First-principles data

Q: What does r2SCAN+rVV10//rev-vdW-DF2 give for the elementary step CH3CN* + O* → CH2CN* + OH* on Mo(110) (remark: the same calculation in rev-vdW-DF2 missed its lab check)?
A: The ETS − EIS, with the reactants adsorbed separately as the initial state is 1.93 eV.

Q: What does rev-vdW-DF2 give for the reaction acac* + NH3* → Hacac* + NH2* on Ni(111) (Hacac: acetylacetone (enol), acac: acetylacetonate) (remark: this method missed its lab check)?
A: The ETS − EIS, with the reactants adsorbed separately as the initial state is 0.98 eV.

Q: What does r2SCAN+rVV10//rev-vdW-DF2 give for the elementary step WCl2* + H* → WCl* + HCl* on W(110) (remark: the same calculation in rev-vdW-DF2 missed its lab check; only an estimate, as no saddle converged)?
A: The ETS − EIS, with the reactants adsorbed separately as the initial state is 3.01 eV.

Task: estimate the optB88-vdW//rev-vdW-DF2 result for the reaction Mo(N(CH3)2)* + H* → Mo* + HN(CH3)2* on Si-terminated Mo3Si(110) (remark: the same calculation in rev-vdW-DF2 missed its lab check; the saddle is only one stage's, and another may be higher; DFT didn't follow the whole path).
Answer: ETS − EIS, with the reactants adsorbed separately as the initial state 1.44 eV

Q: What does RPBE//rev-vdW-DF2 give for Al(C2H5)3I* + TiI3* -> Al(C2H5)2I* + Ti(C2H5)I3* on Al-terminated Al3Ti (110) (remark: the barrier may be too low, as DFT didn't follow the whole path)?
A: The ETS − EIS, with the reactants adsorbed separately as the initial state is 0.88 eV.

Q: What does RPBE//rev-vdW-DF2 give for Al(C2H5)3* + RuCl2(CO)3* -> Al(C2H5)3Cl* + RuCl(CO)3* on Al-terminated RuAl (100) (remark: only an estimate, as no saddle converged)?
A: The ETS − EIS, with the reactants adsorbed separately as the initial state is 0.55 eV.

Task: estimate the optB88-vdW//rev-vdW-DF2 result for the reaction TiBr4* + Al* → TiBr3* + AlBr* on Al-terminated γ-TiAl(110) (remark: the same calculation in rev-vdW-DF2 missed its lab check).
Answer: ETS − EIS, with the reactants adsorbed separately as the initial state 0.10 eV

Q: What does rev-vdW-DF2 give for the elementary step CH2CH* + O* → CH2C* + OH* on Rh(211) (remark: this method missed its lab check)?
A: The ETS − EIS, with the reactants adsorbed separately as the initial state is 0.86 eV.

Task: estimate the rev-vdW-DF2 result for the surface reaction NH3(ads) + F(ads) → NH2(ads) + HF(ads) on N/Ti-terminated TiN(100) (remark: this method missed its lab check; freeing the products takes more than this barrier; a lower minimum lies just before the saddle; a reactant or product has no intact minimum).
Answer: ETS − EIS, with the reactants adsorbed separately as the initial state 1.81 eV

Q: What does RPBE//rev-vdW-DF2 give for the reaction Ir(EtCp)(cod)* + H* → Ir(cod)* + EtCpH* on Ir(111) (EtCpH: 1-ethylcyclopentadiene, cod: 1,5-cyclooctadiene) (remark: the path may rise further; only an estimate, as no saddle converged)?
A: The ETS − EIS, with the reactants adsorbed separately as the initial state is 1.61 eV.

Task: estimate the r2SCAN+rVV10//rev-vdW-DF2 result for the surface step HI* + Cl* → HCl* + I* on an Ru(0001) slab carrying 7.9 preadsorbed Cl atoms per nm² (in-plane cell area 1.02 nm²) (remark: the same calculation in rev-vdW-DF2 missed its lab check on clean surfaces' barriers; an adsorbed state may be short-lived; the barrier may be too high, as the path starts above the reactants' lowest state).
Answer: ETS − EIS, with the reactants adsorbed separately as the initial state 0.84 eV

Task: estimate the r2SCAN+rVV10//rev-vdW-DF2 result for the reaction SiCl* + H* → HCl* + Si* on Si-terminated TiSi(210) (axes b < c < a) (remark: the same calculation in rev-vdW-DF2 missed its lab check; only an estimate, as no saddle converged).
Answer: ETS − EIS, with the reactants adsorbed separately as the initial state 1.55 eV

Q: What does rev-vdW-DF2 give for the elementary step CH3NC(CH3)NCH2* + O* → CH3NC(CH3)NCH* + OH* on Co(0001) (remark: this method missed its lab check)?
A: The ETS − EIS, with the reactants adsorbed separately as the initial state is 0.94 eV.

Q: What does rev-vdW-DF2 give for the reaction of adsorbed H2O with adsorbed I to form adsorbed HI and adsorbed OH on the Si-terminated (112) surface of MoSi2 in the tetragonal structure (remark: this method missed its lab check; the top lies below the separated reactants or products)?
A: The ETS − EIS, with the reactants adsorbed separately as the initial state is 0.35 eV.

Q: What does RPBE//rev-vdW-DF2 give for TaCl5* + AlI2* -> TaCl4* + AlClI2* on Al-terminated Al3Ta (110)?
A: The ETS − EIS, with the reactants adsorbed separately as the initial state is 0.29 eV.

Q: What does rev-vdW-DF2 give for the reaction TiCl4* + Si* → TiCl3* + SiCl* on Si-terminated C54-TiSi2(111) (remark: this method missed its lab check; the surface itself rearranges)?
A: The ETS − EIS, with the reactants adsorbed separately as the initial state is 0.55 eV.

Q: What does RPBE//rev-vdW-DF2 give for the reaction ScCl3* + AlI2* → AlClI2* + ScCl2* on Al/Sc-terminated Al3Sc(111) (remark: the barrier may be too low, as DFT didn't follow the whole path)?
A: The ETS − EIS, with the reactants adsorbed separately as the initial state is 0.68 eV.

Task: estimate the r2SCAN+rVV10//rev-vdW-DF2 result for the conversion of adsorbed RhCl(PF3)2 and adsorbed AlI2 into adsorbed Rh(PF3)2 and adsorbed AlClI2 on Al/Rh-terminated RhAl(110) (remark: the same calculation in rev-vdW-DF2 missed its lab check; a pose with a barely broken bond is lower; only an estimate, as no saddle converged; the top lies below the separated reactants or products).
Answer: ETS − EIS, with the reactants adsorbed separately as the initial state -0.38 eV

Task: estimate the RPBE//rev-vdW-DF2 result for the conversion of NH2* + O* into NH* + OH* on the Si-terminated IrSi(011) slab (bulk cell with b < a < c) (remark: a lower minimum lies just before the saddle).
Answer: ETS − EIS, with the reactants adsorbed separately as the initial state 0.18 eV

Q: What does RPBE//rev-vdW-DF2 give for the conversion of NH3* and Cl* to NH2* and HCl* on the Si-terminated (210) facet of HfSi (unit cell with b < c < a) (remark: freeing the products takes more than this barrier; a reactant or product has no intact minimum)?
A: The ETS − EIS, with the reactants adsorbed separately as the initial state is 2.05 eV.

Task: estimate the RPBE//rev-vdW-DF2 result for CoCl2* + SiH3* -> CoCl* + SiH3Cl* on Si-terminated CoSi2 (111) (remark: only an estimate, as no saddle converged; further bonds break past the saddle).
Answer: ETS − EIS, with the reactants adsorbed separately as the initial state 0.56 eV

Q: What does optB88-vdW//rev-vdW-DF2 give for the reaction PtF6* + Si* → PtF5* + SiF* on Si-terminated PtSi(011) (axes b < a < c) (remark: the same calculation in rev-vdW-DF2 missed its lab check; the surface itself rearranges; DFT didn't follow the whole path)?
A: The ETS − EIS, with the reactants adsorbed separately as the initial state is 0.66 eV.

Q: What does RPBE//rev-vdW-DF2 give for the reaction AlI3* + CuI* → AlI4* + Cu* on Al-terminated θ-CuAl2(001) (remark: further bonds break past the saddle)?
A: The ETS − EIS, with the reactants adsorbed separately as the initial state is 1.10 eV.

Q: What does r2SCAN+rVV10//rev-vdW-DF2 give for the reaction Zr(N(CH3)2)2* + H* → Zr(N(CH3)2)* + HN(CH3)2* on Si-terminated ZrSi2(021) (axes c < a < b) (remark: the same calculation in rev-vdW-DF2 missed its lab check; the saddle is only one stage's, and another may be higher; DFT didn't follow the whole path)?
A: The ETS − EIS, with the reactants adsorbed separately as the initial state is 1.20 eV.

Q: What does r2SCAN+rVV10//rev-vdW-DF2 give for the reaction Ni(tmeda)Cl2* + Si* → Ni(tmeda)Cl* + SiCl* on Ni/Si-terminated NiSi(111) (tmeda: tetramethylethylenediamine) (remark: the same calculation in rev-vdW-DF2 missed its lab check; the surface itself rearranges; a much lower path may exist; only an estimate, as no saddle converged; further bonds break past the saddle)?
A: The ETS − EIS, with the reactants adsorbed separately as the initial state is 1.82 eV.